Calculated properties

hydroxylated monoclinic HfO2 (001) facet with 7.6 μ-OH groups per nm², O atom (bonded to C, and to Hf of the surface) of intact adsorbed HCOOH, surface concentration Γ = 0.95 nm⁻² by r²SCAN ΔSCF on r²SCAN+rVV10 geometries (remark: its lab check passed, but had no case like this; at best metastable, as a reacted form is lower) => O 1s BE (vs. E_vac of the adsorbate-free surface, one-point calibration to experiment) 538.20 eV, ΔBE(O 1s) vs. the substrate peak 2.90 eV, initial-state contribution to the substrate-referenced oxygen 1s binding-energy shift 1.46 eV, final-state relaxation term in BE(O 1s) − BE(substrate O 1s) 1.44 eV
Si(100)-(2×1) with every dimer capped by one OH and one H, the OH groups aligned on one side of the row, surface O atom (bonded to Si, and to Si of the adsorbate; level with the adsorbate-free surface's top heavy atom) beside the adsorbed product of the step O-H* + SiH2(NEt2)2 → O-SiH2(NEt2)* + HNEt2, surface concentration Γ = 0.85 nm⁻² by PBEsol ΔSCF on r²SCAN+rVV10 geometries (remark: its lab check passed, but had no case like this; the surface is metastable, as it has a lower form; the product may have lower forms) => O 1s BE (vs. E_vac of the adsorbate-free surface, one-point calibration to experiment) 536.20 eV
β-Si3N4(0001) termination carrying 6.0 NH2 + 6.0 NH per nm², O atom (in a molecule with no bond to the surface; bonded to C and Si; one of 3 alike) of intact adsorbed (3-aminopropyl)triethoxysilane, surface concentration Γ = 0.67 nm⁻² by r²SCAN ΔSCF on r²SCAN+rVV10 geometries (remark: its lab check passed, but had no case like this) => O 1s BE (vs. E_vac of the adsorbate-free surface, one-point calibration to experiment) 536.70 eV
hydroxylated bixbyite Y2O3(111) surface with 3.1 bridging OH groups per nm², surface O atom (bonded to 3 Y, and to Hf of the adsorbate; 0.6 Å below the adsorbate-free surface's top heavy atom; one of 3 alike) beside reacted HfCl4 (split into Cl3Hf (on O and Y) and Cl (on Y)), surface concentration Γ = 0.52 nm⁻² by PBEsol ΔSCF on r²SCAN+rVV10 geometries (remark: its lab check passed, but had no case like this; other products may be lower) => O 1s BE (vs. E_vac of the adsorbate-free surface, one-point calibration to experiment) 533.75 eV, ΔBE(O 1s) vs. the substrate peak 0.60 eV
SiO2(101) (α-cristobalite, single SiOH: 4.9 nm⁻²), surface O atom (bonded to H and Si, and to Y of the adsorbate; donating an H bond to O; 0.1 Å below the adsorbate-free surface's top heavy atom) beside the adsorbed product of the step O-Y(C5H5)2* + O3 → O-Y(C5H5)(C5H5O3)* (earlier: YCp3 binds at O-H and loses Cp as CpH), surface concentration Γ = 0.61 nm⁻² by PBEsol ΔSCF on r²SCAN+rVV10 geometries (remark: its lab check passed, but had no case like this; the product may have lower forms) => O 1s BE (vs. E_vac of the adsorbate-free surface, one-point calibration to experiment) 539.07 eV, ΔBE(O 1s) vs. the substrate peak 1.12 eV
hydroxyl-covered (0001) face of alpha-Al2O3 bearing 15.3 bridged OH groups per square nanometre, surface O atom (bonded to 2 Al, and to V of the adsorbate; accepting an H bond from O; level with the adsorbate-free surface's top heavy atom) beside the adsorbed product of the step O-H* + VOCl3 → O-VOCl2* + HCl, surface concentration Γ = 0.73 nm⁻² by r²SCAN ΔSCF on r²SCAN+rVV10 geometries (remark: its lab check passed, but had no case like this; the product may have lower forms) => O 1s BE (vs. E_vac of the adsorbate-free surface, one-point calibration to experiment) 534.37 eV, ΔBE(O 1s) vs. the substrate peak 0.13 eV, initial-state contribution to the substrate-referenced oxygen 1s binding-energy shift 0.83 eV, final-state relaxation term in BE(O 1s) − BE(substrate O 1s) -0.70 eV
clean Ru(0001) surface, O atom (bonded to C; one of 3 alike) of intact adsorbed Cr(CO)6, surface concentration Γ = 0.99 nm⁻² by PBEsol ΔSCF on r²SCAN+rVV10 geometries (remark: its lab check passed, but had no case like this; at best metastable, as a reacted form is lower; a charge-transfer final state, so the main line may lie higher) => EB(O 1s) (EF = 0, calibrated to one experimental line) 532.78 eV
TiN(001)/m-HfO2(010)/TiN(001) stack, O atom (bonded to 3 Hf at 2.10 to 2.45 Å and 1 La at 2.29 Å; bonded to the added La; 3.2 Å into the monoclinic HfO2(010) from the electrode's outer plane) at La on Ti's site (1.0 Å outside the electrode's outer plane) in a stack by PBEsol ΔSCF on r²SCAN geometries (remark: atoms' shifts narrowly missed their lab check; one small model of the interface; the stack has a lower, rebuilt form; includes a wider rearrangement of the stack; the oxide's binding energies are probably too high) => O 1s core-electron binding energy (CEBE) from the Fermi level, with one-line calibration to experiment 530.82 eV
clean (111) surface of Cu2O, surface O atom (bonded to 3 Cu, and to C of the adsorbate; 0.2 Å below the adsorbate-free surface's top heavy atom) beside intact adsorbed hexafluoroacetylacetone (enol), surface concentration Γ = 0.81 nm⁻² by PBEsol ΔSCF on r²SCAN+rVV10 geometries (remark: its lab check passed, but had no case like this; another termination may be more stable; the surface is metastable, as it has a lower form; includes a rearrangement of the slab; at best metastable, as a reacted form is lower) => O 1s BE (vs. E_vac of the adsorbate-free surface, one-point calibration to experiment) 537.42 eV, ΔBE(O 1s) vs. the substrate peak 1.41 eV
hydroxylated ZnO(10-10) surface of wurtzite with 3.0 terminal OH, 3.0 bridging OH and 3.0 H2O molecules per nm², surface O atom (bonded to H and Zn, and to Ti of the adsorbate; accepting an H bond from O; 0.1 Å above the adsorbate-free surface's top heavy atom) beside the adsorbed product of the step O-H* + TiCl4 → O-TiCl3* + HCl, surface concentration Γ = 0.75 nm⁻² by PBEsol ΔSCF on r²SCAN+rVV10 geometries (remark: its lab check passed, but had no case like this; the product may have lower forms) => O 1s BE (vs. E_vac of the adsorbate-free surface, one-point calibration to experiment) 536.33 eV, ΔBE(O 1s) vs. the substrate peak 1.28 eV
monoclinic HfO2(001) film with TaN(001) top and bottom electrodes, O atom (bonded to 1 Al at 1.81 Å and 2 Hf at 1.96 to 2.12 Å; bonded to the added Al; 2.0 Å into the monoclinic HfO2(001) from the electrode's outer plane) at Al on Ta's site (0.3 Å outside the electrode's outer plane) in a stack by LAK ΔSCF on r²SCAN geometries (remark: atoms' shifts narrowly missed their lab check; one small model of the interface; the stack has a lower, rebuilt form; includes a wider rearrangement of the stack; the oxide's binding energies are probably too high) => O 1s core-electron binding energy (CEBE) from the Fermi level, with one-line calibration to experiment 532.19 eV
bare hexagonal La2O3(0001), surface O atom (bonded to 4 La; 0.9 Å below the adsorbate-free surface's top heavy atom; one of 3 alike) beside reacted hexafluorobutadiene (split into 3 × F (on La) and C4F3 (on La and O)), coverage 0.83 per nm² by PBEsol ΔSCF on r²SCAN+rVV10 geometries (remark: its lab check passed, but had no case like this; other products may be lower; a little less sure, as it converged slowly) => O 1s BE (vs. E_vac of the adsorbate-free surface, one-point calibration to experiment) 533.49 eV
amorphous Si2N2O with surface densities of 1.7 NH2, 3.4 OH and 3.4 NH per nm², O atom (in O2; bonded to O, and to Si of the surface) of reacted O3 (split into O2 (on Si) and H2NO (with NH2 from the slab, with no bond to the surface)), surface concentration Γ = 0.85 nm⁻² by HSE06 ΔSCF on r²SCAN+rVV10 geometries (remark: its lab check passed, but had no case like this; one small patch, and a learned potential made the glass; the surface is metastable, as it has a lower form; other products may be lower) => O 1s BE (vs. E_vac of the adsorbate-free surface, one-point calibration to experiment) 537.94 eV, ΔBE(O 1s) vs. the substrate peak 1.63 eV
hydroxylated β-Ga2O3(010), with 5.8 terminal OH and 5.8 bridging OH per nm², surface O atom (bonded to 2 Ga, and to Ti of the adsorbate; 1.6 Å below the adsorbate-free surface's top heavy atom) beside the adsorbed product of the step O-H* + Ti(NMe2)4 → O-Ti(NMe2)3* + HNMe2, coverage 0.73 per nm² by HSE06 ΔSCF on r²SCAN+rVV10 geometries (remark: its lab check passed, but had no case like this; the product may have lower forms) => O 1s BE (vs. E_vac of the adsorbate-free surface, one-point calibration to experiment) 535.05 eV, ΔBE(O 1s) vs. the substrate peak -0.71 eV
amorphous SiO2 between Ru(0001) electrodes with 1.1 more O per nm², added O atom (bonded to 4 Ru at 1.91 to 1.93 Å; 3.5 Å into the electrode from the electrode's outer plane) at interstitial O (3.5 Å into the electrode from the electrode's outer plane) in a stack by r²SCAN ΔSCF (remark: atoms' shifts narrowly missed their lab check; one small model of the interface) => O 1s core-electron binding energy (CEBE) from the Fermi level, with one-line calibration to experiment 531.67 eV
amorphous HfO2 between Ti3AlC(001) electrodes, added O atom (bonded to 1 Al at 1.82 Å and 2 Hf at 2.00 to 2.13 Å; 1.8 Å into the amorphous HfO2 from the electrode's outer plane) at interstitial O (1.8 Å into the amorphous HfO2 from the electrode's outer plane) in a stack by r²SCAN ΔSCF (remark: atoms' shifts narrowly missed their lab check; one small model of the interface; the stack's own moments are left out; the oxide's binding energies are probably too high) => O 1s core-electron binding energy (CEBE) from the Fermi level, with one-line calibration to experiment 531.02 eV
hydroxylated monoclinic ZrO2 (001) facet with 7.5 μ-OH groups per nm², surface O atom (bonded to 2 Zr, and to Al of the adsorbate; 0.6 Å below the adsorbate-free surface's top heavy atom) beside the adsorbed product of the step O-H* + AlMe2Cl → O-AlMeCl* + CH4, surface concentration Γ = 0.93 nm⁻² by r²SCAN ΔSCF on r²SCAN+rVV10 geometries (remark: its lab check passed, but had no case like this; the product may have lower forms) => O 1s BE (vs. E_vac of the adsorbate-free surface, one-point calibration to experiment) 535.03 eV, ΔBE(O 1s) vs. the substrate peak 0.01 eV, initial-state contribution to the substrate-referenced oxygen 1s binding-energy shift -0.40 eV, final-state relaxation term in BE(O 1s) − BE(substrate O 1s) 0.41 eV
o-phase Hf0.5Zr0.5O2 with W(001) top and bottom electrodes and 6.0 added O per nm², O atom (bonded to 1 Zr at 2.12 Å, 2 W at 2.15 to 2.17 Å and 1 La at 2.53 Å; bonded to the added La; 1.5 Å outside the electrode's outer plane that the polarization points towards) at La on Zr's site (2.7 Å into the orthorhombic Hf0.5Zr0.5O2 from the electrode's outer plane that the polarization points towards) in a stack by r²SCAN ΔSCF (remark: atoms' shifts narrowly missed their lab check; one small model of the interface; the stack has a lower, rebuilt form; includes a wider rearrangement of the stack; the oxide's binding energies are probably too high) => O 1s core-electron binding energy (CEBE) from the Fermi level, with one-line calibration to experiment 530.67 eV
bare, distorted (100) surface of cubic TaN, O atom (bonded to Mo, and to Ta of the surface) of intact adsorbed MoOCl4, surface concentration Γ = 0.65 nm⁻² by RPBE ΔSCF on r²SCAN+rVV10 geometries (remark: its lab check passed, but had no case like this; the thin slab distorts; the surface is metastable, as it has a lower form; partly dissociated, with a bond stretched by over 18%; the slab is probably too thin, so it may be 0.4 eV off; at best metastable, as a reacted form is lower) => EB(O 1s) (EF = 0, calibrated to one experimental line) 529.80 eV
a-InGaZnO4 (6.9 OH/nm²), surface O atom (bonded to H and In; accepting an H bond from F; 0.2 Å above the adsorbate-free surface's top heavy atom) beside intact adsorbed HF, surface concentration Γ = 0.86 nm⁻² by PBEsol ΔSCF on r²SCAN+rVV10 geometries (remark: its lab check passed, but had no case like this; one small patch, and a learned potential made the glass; the surface is metastable, as it has a lower form; at best metastable, as a reacted form is lower; a bond of the surface opens) => O 1s BE (vs. E_vac of the adsorbate-free surface, one-point calibration to experiment) 536.39 eV, ΔBE(O 1s) vs. the substrate peak 1.75 eV
clean (110) face of TiO2 in the rutile structure, surface O atom (bonded to 3 Ti, and to Ti of the adsorbate; 1.2 Å below the adsorbate-free surface's top heavy atom) beside the adsorbed product of the step TiCl4 → TiCl3* + Cl*, surface concentration Γ = 0.87 nm⁻² by r²SCAN ΔSCF on r²SCAN+rVV10 geometries (remark: its lab check passed, but had no case like this; the product may have lower forms) => O 1s BE (vs. E_vac of the adsorbate-free surface, one-point calibration to experiment) 536.15 eV, ΔBE(O 1s) vs. the substrate peak 0.09 eV, initial-state contribution to the substrate-referenced oxygen 1s binding-energy shift 0.02 eV, final-state relaxation term in BE(O 1s) − BE(substrate O 1s) 0.07 eV
clean (10-10) surface of AlN, O atom (in C12H10Co2O6; bonded to C; 2.8 Å above the adsorbate-free surface's top heavy atom) of reacted dicobalt hexacarbonyl tert-butylacetylene (rearranged), surface concentration Γ = 0.59 nm⁻² by r²SCAN ΔSCF on r²SCAN+rVV10 geometries (remark: its lab check passed, but had no case like this; other products may be lower; less sure, as electrons probably drifted into a level that the hole pulls down) => O 1s BE (vs. E_vac of the adsorbate-free surface, one-point calibration to experiment) 538.25 eV